Calculated properties

a-GaZnO (Ga:Zn = 1:2), O atom (neighbours Zn at 1.90 Å (which has 4 O), Zn at 1.92 Å (4 O), Zn at 1.93 Å (4 O)), defect-free, melt-quenched sample 7, broadened by 1 eV, energy scale aligned to the experimental peak of ZnO by r2SCAN with half a core hole (remark: such values missed their lab check; a learned potential made the glass) → oxygen K-edge XAS onset (0.25 Mb cross-section threshold) 531.27 eV, centroid energy of the O K-edge absorption spectrum between 528 and 548 eV 538.64 eV, E_peak (O K-edge XAS, peak 1 of 2) 536.6 eV, O K-edge NEXAFS peak energy (2nd peak out of 2) 541.2 eV
the reaction Ru(EtCp)2* → Ru(cyclo[C(CHCH3)CHCHCHCH])(EtCp)* + H* on Al-terminated RuAl(100) precovered with 2.5 CH3 per nm², 1.61 nm² cell by rev-vdW-DF2 (remark: this method missed its lab check on clean surfaces' barriers) → activation barrier relative to the adsorbed reactant 1.30 eV, change in transition-state energy from the clean surface, with both energies relative to the gas -0.20 eV
TiAl intermetallic (P4/mmm, tetragonal), L1₀, (001)[110] shear, other stresses relaxed by DFT (PBEsol) → τ_true(γ = 1.4%) 1.68 GPa, τ_true(γ = 3.5%) 4.16 GPa, τ_true(γ = 7%) 8.03 GPa, τ_true(γ = 10.5%) 11.4 GPa, τ_true(γ = 14%) 14.0 GPa, τ_true(γ = 17.5%) 15.8 GPa
uncovered (110) surface of TiO2 with the rutile structure, ordered monolayer of the alcohol C18H38O (R-OH → RO* + H*, R = octadecyl, H* on a surface anion) by BEEF-vdW on rev-vdW-DF2 geometries (remark: this kind of calculation missed its lab check; sensitive to the slab's thickness; at one density or more, not every molecule is bonded to the surface; at one density or more, protons moved, so the layer isn't quite the equation's product) → surface density that minimises the energy per adsorbed molecule (2.61, 3.49 and 5.23 compared) 2.61 molecules/nm²
α-cristobalite SiO2(101) with 4.9 single silanols per nm², surface O atom (bonded to H and Si, and to Ta of the adsorbate; donating an H bond to O; 0.1 Å above the adsorbate-free surface's top heavy atom) beside intact adsorbed TaI5, coverage 0.61 per nm² by r2SCAN ΔSCF on r2SCAN+rVV10 geometries (remark: its lab check passed, but had no case like this) → binding energy Eb of the oxygen 1s level with respect to the vacuum level of the surface without adsorbates (calibrated to one measured line) 539.20 eV, EB(O 1s) − EB(substrate O 1s) 1.22 eV, initial-state O 1s chemical shift referenced to the substrate signal 1.60 eV, final-state relaxation term in BE(O 1s) − BE(substrate O 1s) -0.38 eV
first transition state in the aqueous cleavage of the Si-C bond of Si(OH)3-CF3 (a cluster model of a low-k film, as made or after a plasma) by OH⁻, 3 further explicit waters, etchant at 1 mol/L, associative path; at this point: Si-O forms and H transfer by B3LYP-D4/C-PCM → Si(central)–C(leaving) bond length 1.957 angstrom, modulus of the imaginary frequency ωi 142 1/cm, interatomic distance r(Si-O) for the developing bond 2.331 angstrom, angle of the bond being formed to the leaving-group bond 175 deg
perovskite-phase SrTiO3 with Ca occupying 1 of the Sr sites and Hf occupying 1 of the Ti sites in 8 formula units, one quasirandom arrangement, vanishing stress tensor, sp. gr. P1 by r2SCAN+rVV10 (remark: not checked against measurements) → effective coordination number of Ca 9.1, max. Ca displacement from ideal site 0.22 angstrom, mean distance between titanium and its coordinating neighbours 1.948 angstrom, minimum first-shell bond length R_min of Ti 1.873 angstrom, effective coordination number of Ti 5.8, max. Ti displacement from ideal site 0.13 angstrom
reaction Mo((CH3)3CN)2(N(CH3)2)2* + H* → Mo((CH3)3CN)2(N(CH3)2)* + HN(CH3)2* on Si-terminated Mo3Si(110) by RPBE//rev-vdW-DF2 (remark: this method puts whole depositions too far uphill) → reaction energy E_rxn, non-interacting separate adsorbates -1.69 eV
HfO2 (Pca21), Ta on Hf's site, charge -2, spin 1/2, about C1 symmetry, nucleus: Hf with 7 O at 2.07 to 2.21 Å, 3.51 Å from the atom with the most spin by HSE06 hybrid DFT (remark: hardly checked against measurements for such a metal; this charge is never the stable one; the electron may be partly the host's own; the isotropic part lacks core polarization) → A_iso(¹⁷⁷Hf) 6.59 MHz, ¹⁷⁷Hf anisotropic hyperfine parameter b (A∥ = a + 2b) -0.27 MHz
clean rutile SnO2(110) surface after O → 2 Br exchange at 7.0 O sites per nm², reaction O(surface) + Br2(g) → 2 Br(surface) + 1/2 O2(g), 1.29 nm^2 surface supercell by r2SCAN+rVV10 (remark: not checked against measurements; a rebuilt layer, which a real surface needn't reach; sensitive to the slab's thickness) → avg. reaction energy, zero to current coverage 0.72 eV
oxygen interstitial (O_i) in amorphous In-Ga oxide with In:Ga = 3:1, at a site where it rests at charge 0 as a peroxide ion, with O bonded to In at 2.16 Å, In at 2.25 Å, In at 2.45 Å, and O bonded to Ga at 2.01 Å, In at 2.10 Å by r2SCAN meta-GGA (remark: a learned potential made the glass; not checked against measurements, and a related check on crystals missed; a single hole may be bound too weakly; one site in one model; a lower form of another sort isn't counted) → effective Hubbard correlation energy U of the defect -1.24 eV
ZrO2 with the monoclinic P21/c structure, In acceptors on 6.25% of the cation sublattice, O-site vacancies (1.56%) providing charge compensation, in-plane lattice fixed to the polar phase's (001) plane at -2% biaxial strain, most stable orientation of this phase, one Zr30In2O63 special quasirandom structure by r2SCAN meta-GGA (remark: not checked against measurements) → ΔE relative to the polar Pca2_1 film -39.4 meV per formula unit
SiH3SiH2SiH2 adsorbed on Si-terminated IrSi(011) (axes b < a < c) precovered with 4.4 PF3 per nm², cell cross-section 1.57 nm^2 by rev-vdW-DF2 (remark: this method missed its lab check on clean surfaces; an adsorbate has partly split; an adsorbed state may be short-lived) → adsorption energy relative to that on the clean surface (positive = destabilized) 1.54 eV
F at the Σ11 (332)[1-10] symmetric tilt grain boundary in fcc Cu, solute coverage of 0.83 nm⁻² by RPBE (remark: the same calculation in r2SCAN missed its lab check) → segregation energy at the most stable site, relative to the most stable site in bulk Cu (negative = bound) -0.71 eV
free-standing (-111) slab of monoclinic (P21/c) ZrO2 with 6 cation layers, bare 2×1 supercell of 89 Å² with 2 Y substituting for Zr and 1 O vacancy, dopants in cation layer 2 from the surface by one-shot HSE06 on r2SCAN+rVV10 orbitals and geometries (remark: not checked against measurements; includes a move of the O vacancy to the surface) → E_sol (from bixbyite Y2O3, releasing m-ZrO2) 0.378 eV per Y
a-GaZnO (Ga:Zn = 1:1), Zn atom (bonded to 4 O; 3.23 Å from the defect) at interstitial H (charge +1; as a hydroxyl; nearest metals Ga at 2.4 Å, Zn at 2.6 Å, Zn at 2.9 Å, Ga at 3.2 Å and Zn at 3.2 Å) by LAK on r2SCAN geometries (remark: such values missed their lab check; a learned potential made the glass; includes a lasting rearrangement of the glass) → ⁶⁷Zn C_Q -26.7 MHz